Calculated properties

Within ωB97M-V/SMD//B3LYP-D4 with 12 explicit outer waters, aqueous [Fe(CN)(H2O)5]⁺ (octahedral, quintet, ligand bound by 1 C; ligand, in any protonation state: cyanide) is found to have an intrinsic atomic orbital charge summed over the explicit outer waters of 0.30 e. A P atom occupying a Zn lattice site in wurtzite OZn in P6$_3$mc (charge +3, no free-carrier scattering, 1e20 defects/cm³) was studied in PBEsol (partly with r2SCAN force constants) + T-matrix and Boltzmann transport (remark: the same calculation in r2SCAN missed its lab check on dopants that give free carriers; the defect's scattering is probably a little low), where its phonon thermal conductivity normal to the c-axis at room temperature equals 21.6 W/m·K and its phonon thermal conductivity parallel to the c-axis at room temperature equals 23.7 W/m·K. Within HSE06+D3(BJ)//r2SCAN+rVV10, Nb_2 cluster on monolayer WSe$_2$ (unreacted with the surface) (remark: the same calculation in r2SCAN+rVV10 missed its lab check) is found to have an energy of the heaped or upright form less the flat-lying form of 0.51 eV. Within HSE06 on r2SCAN+rVV10 geometries, polar o-HfO$_2$ with 6.25% of the cations replaced by Ce ((111) film at -3% biaxial strain, one quasi-random Hf30Ce2O64 cell, uniform polarization reversal with oxygen crossing the cation planes, through Pbcm) (remark: not checked against measurements) is found to have a barrier height for polarization switching of 158.1 meV per formula unit.